Simulation summary

Compound	Space group	Case	Theory	Remark	Result
the reaction Ta(CH3O)5(g) + 2 SiH2Cl2(g) → TaSi2(s) + 5 CO(g) + 15/2 H2(g) + 4 HCl(g)	-	-	ωB97M(2) with measured sublimation enthalpies and rev-vdW-DF2's formation energy of the solid	the same calculation in ωB97M-V missed its lab check	ΔH_rxn(298 K) 10.32 eV
Si4O5N2 in the amorphous state	-	one triplet O2 molecule, at one cell's bottleneck, in a ring of 6 Si, 1 N and 5 O atoms, centred 2.01 Å from the nearest atom of the undisturbed glass, closest contact O to O 2.48 Å	r2SCAN on r2SCAN+rVV10 geometries	not checked against measurements; a learned potential made the glass; the search can miss sites where the gas takes an electron or reacts	energy barrier for permeation from the gas phase to the highest saddle point on the most favourable path through the glass 1.50 eV; migration barrier from the lowest-energy site to the highest saddle point on the most favorable path through the glass 1.58 eV
4H-SiC	-	platinum incorporated on the silicon sublattice (Pt_Si), on the hexagonal site of Si, net spin 0 μB at charge +2 and 1 μB at charge +1	r2SCAN	such values missed their lab check	ΔE_rel at q = +2, initial geometry q = +1 0.25 eV; Huang–Rhys factor S for relaxation in charge state +2 from the geometry of charge state +1 3.7; effective phonon frequency ħΩ for charge state +2 in the +2/+1 configuration coordinate diagram 54 meV; ΔE_rel at q = +1, initial geometry q = +2 0.26 eV; Huang–Rhys factor S for relaxation in charge state +1 from the geometry of charge state +2 3.8; effective phonon frequency ħΩ for charge state +1 in the +2/+1 configuration coordinate diagram 57 meV
delta-Pd2Al3	-	-	optB88-vdW//rev-vdW-DF2	counts from a falsely ferromagnetic state of an element	formation enthalpy -0.79 eV per atom
ScAg2In	Fm-3m	r2SCAN structure	r2SCAN	-	average carrier speed at the Fermi level 6.81 ×10⁵ m/s
hexagonal Os	No. 194	freestanding 1.19 nm (10-10) film, 10 atomic layers, both faces Os-terminated and cut 0.79 Å above the next layer	PBEsol on rescaled r2SCAN geometries	functionals differ widely on its moments	density of states at the Fermi level 0.949 states/(eV atom)
gas-phase dissociation Se(iPr)Cl → Se(iPr) + Cl	-	-	ωB97M-V//ωB97X-D3(BJ)	not checked against measurements	BDE at 0 K 2.71 eV
amorphous ternary oxide containing indium and zinc in a mole ratio of 1 to 3	-	Zn atom (bonded to 4 O; to 5 O without the defect; 3.37 Å from the defect) at an O vacancy holding two H (charge 0; as two H on metals; the missing O was bonded to 3 In and 1 Zn; nearest metals In at 2.1 Å, Zn at 2.1 Å, In at 2.2 Å, In at 2.6 Å and Zn at 2.9 Å)	r2SCAN	such values missed their lab check; a learned potential made the glass	⁶⁷Zn quadrupole coupling C_Q (eQV_zz/h) 18.2 MHz; η (EFG) 0.37
the gas-phase dissociation Ni(OMe)2⁻ → Ni(OMe)⁻ + OCH3	-	-	ωB97M-V//ωB97X-D3(BJ)	not checked against measurements; a ground state's spin is unsure; an electronic state is unsure	dissociation energy (T = 0 K) 3.98 eV
aqueous-phase hydrolysis of the Si-O linkage by H3O⁺ in the Si(OH)2F-OSiH3 cluster representing SiO2	-	no further explicit waters, etchant at 1 mol/L, associative path	ωB97M-V/SMD//B3LYP-D4	this method missed its lab check; with so few waters the separated reactants lie too high, so the etchant seems too reactive	electronic energy of the pre-reaction complex with respect to the separated reactants -32.9 kJ/mol; relative electronic energy of TS1 (Si–O formation and H transfer, separated reactants set to zero) 36.2 kJ/mol; electronic energy of the adduct intermediate relative to the separated reactants 5.6 kJ/mol; electronic energy of TS2 (Si-O bond cleavage) relative to the separated reactants 45.2 kJ/mol; ΔE_el(separated reactants → product complex) 6.1 kJ/mol
Si (Fd-3m) with Tl on 1.56% of the Si sites (7.7×10²⁰ cm⁻³)	-	periodic array of neutral dopants, at the undoped r2SCAN lattice, no spin-orbit coupling	LAK on r2SCAN geometries	not checked against measurements	rms hole–defect scattering matrix element of the dopant multiplied by supercell volume Ω, for q = 0.58 Å⁻¹ at 0.29 eV from the valence band maximum 160 eV Å³
an isolated pair of neutral Sc and Zr atoms	-	lowest electronic state found, positive if the Zr end is positive	scalar-relativistic r2SCAN	-	net electric dipole at a pair distance of 0.25 Å 1.92 D; net electric dipole at a pair distance of 0.3 Å 1.88 D; net electric dipole at a pair distance of 0.35 Å -0.30 D; net electric dipole at a pair distance of 0.4 Å -1.07 D; net electric dipole at a pair distance of 0.45 Å -2.09 D; net electric dipole at a pair distance of 0.5 Å 1.46 D
polar Pca2₁ ZrO2 containing In on 6.25% of cation sites together with compensating O-site vacancies on 1.56% of O sites	-	(111) film at 0% biaxial strain, one quasi-random Zr30In2O63 cell, single domain, axis 1 the long one and 3 along the polarization as counted from fluorite	r2SCAN	not checked against measurements	piezoelectric strain coefficient d33,f of a clamped thin film, normal to the film plane -2.22 pm/V
gaseous (CH3)2CHNC(CH3)2	-	-	ωB97M-V//ωB97X-D3(BJ)	not checked against measurements	adiabatic ionisation energy 8.10 eV
gas-phase reaction MoHF5 → MoF5 + H	-	-	PBE0-D3(BJ)	not checked against measurements	enthalpy of bond dissociation at 298 K 113.7 kJ/mol; molar reaction entropy Δ_rS_m at 298 K and 1 bar 127 J/(mol K)
diamond (C)	-	interstitial magnesium atom (Mg_i), neutral	HSE06	from a small supercell, whose images affect the defect strongly	d_NN(Mg–C) 1.70 Å; Mg–C stretching force constant for the nearest C atom 33.7 eV/Å²; 2nd shortest Mg-C interatomic distance around Mg 1.73 Å; Mg–C stretching force constant for the 2nd nearest C atom 31.7 eV/Å²; distance between Mg and its 3rd closest C neighbor 1.79 Å; spring constant for stretching between magnesium and the 3rd closest carbon atom 25.6 eV/Å²
amorphous ternary oxide containing indium and zinc in a mole ratio of 1 to 5	-	O atom (bonded to 2 In and 1 Zn at 1.99 to 2.10 Å), defect-free, quenched sample 2	HSE06 on r2SCAN geometries	such values missed their lab check; a learned potential made the glass	oxygen-17 quadrupolar coupling C_Q -4.79 MHz
melt-quenched amorphous InGaZnO4 (quench rate 3 K/ps)	-	O atom (neighbours Ga at 1.86 Å (which has 4 O), Zn at 2.02 Å (4 O), Zn at 2.08 Å (4 O), Zn at 2.17 Å (4 O); 2.56 Å from the defect) at an O vacancy (charge +2; the missing O was bonded to 1 In and 2 Ga; nearest metals Ga at 2.4 Å, Zn at 2.7 Å, Ga at 2.7 Å, In at 2.8 Å and Zn at 2.8 Å)	r2SCAN with a full core hole	such values missed their lab check; a learned potential made the glass	ΔE_onset (O K-edge XAS, relative to the same atom without the defect) -0.39 eV; O K-edge XAS centroid shift vs. the same atom in the defect-free structure -0.06 eV
otherwise H-terminated Si(001)-2×1	-	band of the Sn-Si stretch of SiH2 bonded to Cl and Sn (one mode per cell) at the reacting site after the step SiH2Cl2(g) → SiH2Cl* + Cl* (at the two atoms of one dimer (bare Si and bare Sn)), 2.4 nm² cell	PBEsol	the product may have lower forms	harmonic frequency 290 cm-1
amorphous ternary oxide containing gallium and zinc in a mole ratio of 2 to 1	-	O atom (bonded to 2 Ga and 2 Zn; 3.07 Å from the defect) at interstitial H (charge -1; as H on metal; nearest metals Ga at 1.6 Å, Zn at 1.8 Å, Ga at 2.9 Å, Ga at 3.2 Å and Zn at 3.2 Å)	LAK on r2SCAN geometries	such values missed their lab check; a learned potential made the glass; usually not the lowest form at this charge; includes a lasting rearrangement of the glass	oxygen-17 quadrupolar coupling C_Q 3.02 MHz
a-SiO2 with 4.1 surface OH sites per nm²	-	etch step (*O)SiF3 + COF2(g) → *OCOF + SiF4(g) (COF2 breaking the last Si-O back bond; once the site has reacted with 2 HF), at the Si that starts bonded to F at 1.56, F at 1.57, F at 1.57 and O at 1.60 Å, whose 1.60 Å bond breaks, 1.45 nm² cell	rev-vdW-DF2//r2SCAN+rVV10	not checked against measurements; a better way to the gas may need less; one patch of a glass that a learned potential made; one site of one small amorphous model; the surface is metastable, as it has a lower form	desorption energy E_des of the volatile product 0.24 eV
AlN(10-10) (initially clean) + 9.7 HBr(ads) per nm²	-	0.93 nm² cell	r2SCAN+rVV10	a rebuilt layer, which a real surface needn't reach	avg. Bader partial charge, added H on 1 N 0.40 e; mean H-N bond length for added hydrogen bonded to 1 N 1.026 Å
(0001) surface of β-Si3N4 bearing 6.0 NH2 and 6.0 NH per nm², after 4.0 NH2 per nm² were replaced by Cl	-	reaction NH2(surface) + 1/2 Cl2(g) → Cl(surface) + 1/2 N2(g) + H2(g), 1.50 nm² cell	r2SCAN+rVV10	not checked against measurements	average reaction energy from zero to this coverage -0.38 eV
Ti-substituted Pca2₁ Hf0.5Zr0.5O2, 12.5% of cation sites	-	stress-free, one quasi-random Hf14Zr14Ti4O64 cell, single domain, axis 1 the long one and 3 along the polarization as counted from fluorite	LDA	not checked against measurements	C44 86 GPa; C55 89 GPa; C66 132 GPa
hydrogen interstitial (H_i) in a-In-Ga-Zn-O with In:Ga:Zn = 3:1:1	-	168-atom sample no. 6	HSE06 (relaxed in HSE06) + transition-state theory with r2SCAN prefactors	a learned potential made the glass; the activation energy is too high, to judge by measurements	E_a of defect diffusion in charge state +1, 100–400 °C 1.44 eV; log10 of the diffusion pre-exponential factor D_0 in cm²/s, charge state +1, 100 to 400 °C -1.7
Rh(111) slab with an adatom	-	reaction Rh* + Hacac(g) → Rh(acac)(g) + 0.5 H2(g) at the added Rh atom (originally bonded to 3 Rh), 1.55 nm² cell	r2SCAN+rVV10	not checked against measurements; another spin state is close in energy; r2SCAN+rVV10's magnetism here may be an artefact	net reaction energy per atom removed 2.65 eV
RhSi	Pnma	Pt on Si's site	LAK + defect scattering theory	not checked against measurements; only the initial slope, as a whole at.% may add far less	orientationally averaged specific residual resistivity (dilute limit) 290 μΩ cm per at.%
fluorine-doped silicate glass (SiOF) with 7 at% F (Si36F8O68 supercell)	-	one triplet O2 molecule, at one cell's bottleneck, centred 2.51 Å from the nearest atom of the undisturbed glass, closest contact O to F 2.64 Å	rev-vdW-DF2 on r2SCAN+rVV10 geometries	not checked against measurements; the glass is a bond-switching model; the search can miss sites where the gas takes an electron or reacts	energy barrier for permeation from the gas phase to the highest saddle point on the most favourable path through the glass 0.16 eV; migration barrier from the lowest-energy site to the highest saddle point on the most favorable path through the glass 0.38 eV
gaseous Al(nPr)Cl	-	name: chloro(propyl)aluminium	binary-encounter-Bethe (BEB) theory on Hartree-Fock orbitals with an ωB97M-V threshold	not checked against measurements	maximum total electron-impact ionization cross section 14.5 Å²; energy of the electron-impact ionisation cross-section maximum 68 eV
N_S–V_S complex with the vacancy across the layer in free-standing monolayer 2H-MoS2	-	-	HSE06	such values missed their lab check	charge-state transition level (+1/0) referenced to the VBM 0.73 eV; charge-state transition level (+1/0) under the CBM 1.49 eV; ε(+1/0) vs. vacuum -5.64 eV; charge-state transition level (0/-1) referenced to the VBM 1.62 eV; charge-state transition level (0/-1) under the CBM 0.60 eV; ε(0/-1) vs. vacuum -4.75 eV
adlayer of atomic N on N-terminated ε-TaN(10-11)	-	1.12 nm² cell	RPBE//rev-vdW-DF2	not checked against measurements; the surface itself rearranges; at best metastable in rev-vdW-DF2; a forced packing, past saturation; may be far too high, as forms that rebuild the surface were set aside	adsorbate formation energy averaged over the layer, 12.5 nm⁻², with the chemical potential set by N2(g) 1.32 eV
pre-reaction complex of the gas-phase protolysis AlH(CH3)2 + HCOOH → AlH(HCOO)(CH3) + CH4	-	singlet	ωB97X-D3(BJ)	-	r_Al–C (bond cleaved in the reaction) 2.01 Å; Mayer bond index of the Al-C bond that the reaction cleaves 0.91; r_H–O (bond cleaved in the reaction) 1.00 Å; Mayer bond index of the H-O bond that the reaction cleaves 0.87; aluminum–oxygen distance for the bond that the reaction forms 1.99 Å; Al-O MBO (bond formed on reaction) 0.46